First-principles data

1. the aqueous cleavage of the Si-N bond of Si(CH3)3-NHSiH3 (a cluster model of SiCN) by HF2⁻, 3 further explicit waters, etchant at 1 mol/L, associative path: PBE0-D3(BJ)/SMD//B3LYP-D4 (remark: this method missed its lab check) Gibbs energy of the reactant complex relative to the separated reactants (25 °C) 25.5 kJ/mol, Gibbs energy of the first transition state relative to the separated reactants (Si-F forms, 25 °C) 84.7 kJ/mol, Gibbs energy of the intermediate relative to the separated reactants (adduct, 25 °C) 57.3 kJ/mol, Gibbs energy of the product complex relative to the separated reactants (25 °C) 1.4 kJ/mol
2. the aqueous cleavage of the Zr-O bond of Zr(OH)2F-OZr(OH)3 (a cluster model of ZrO2) by H2O2 (keeping its O-O bond), 3 further explicit waters, etchant at 1 mol/L, a path on which the metal first binds the new group: LC-ωPBE-D3(BJ)/SMD//B3LYP-D4 (remark: this method missed its lab check; includes the metal's uptake of water; the metal may hold too few waters; forms with a further bridge, which can be much lower, were left out) Gibbs energy of the reactant complex relative to the separated reactants (25 °C) -46.1 kJ/mol, Gibbs energy of the first intermediate relative to the separated reactants (with the bond whole and a new group other than water on the metal, 25 °C) -56.2 kJ/mol, Gibbs energy of the second transition state relative to the separated reactants (H transfer, 25 °C) -54.1 kJ/mol, Gibbs energy of the second intermediate relative to the separated reactants (with the bond whole and a new group other than water on the metal, 25 °C) -89.8 kJ/mol, Gibbs energy of the third transition state relative to the separated reactants (Zr-O breaks, 25 °C) -2.1 kJ/mol, Gibbs energy of the product complex relative to the separated reactants (25 °C) -54.4 kJ/mol
3. H3O⁺-promoted hydrolysis of the Si–O bond in the Al silicate model cluster Si(OH)3-OAl(OH)2(H2O) in water, explicit solvation by 3 further H2O, 1 mol dm⁻³ etchant, by an associative mechanism: ωB97M-V/SMD//B3LYP-D4 (remark: this method missed its lab check; includes the metal's uptake of water; the metal may hold too few waters; forms with a further bridge, which can be much lower, were left out) Gibbs energy of the reactant complex relative to the separated reactants (25 °C) -13.6 kJ/mol, Gibbs energy of the first intermediate relative to the separated reactants (adduct, 25 °C) 50.5 kJ/mol, Gibbs energy of the second transition state relative to the separated reactants (H transfer, 25 °C) 63.0 kJ/mol, Gibbs energy of the second intermediate relative to the separated reactants (adduct, 25 °C) 52.6 kJ/mol, Gibbs energy of the third transition state relative to the separated reactants (Si-O breaks, 25 °C) 53.9 kJ/mol, Gibbs energy of the product complex relative to the separated reactants (25 °C) 9.4 kJ/mol
4. aqueous SiF3-OSi(OH)3 + NH2O⁻ reaction (Si–O cleavage, SiO2 cluster model), explicit solvation by 3 further H2O, 1 mol dm⁻³ etchant, by an associative mechanism: r²SCAN-D4/SMD//B3LYP-D4 (remark: this method missed its lab check) Gibbs energy of the reactant complex relative to the separated reactants (25 °C) -42.6 kJ/mol, Gibbs energy of the first transition state relative to the separated reactants (Si-O forms and H transfer, 25 °C) -34.5 kJ/mol, Gibbs energy of the first intermediate relative to the separated reactants (adduct, 25 °C) -80.9 kJ/mol, Gibbs energy of the second intermediate relative to the separated reactants (adduct, 25 °C) -62.6 kJ/mol, Gibbs energy of the third intermediate relative to the separated reactants (adduct, 25 °C) -91.3 kJ/mol, Gibbs energy of the fourth transition state relative to the separated reactants (Si-O breaks and H transfer, 25 °C) -42.9 kJ/mol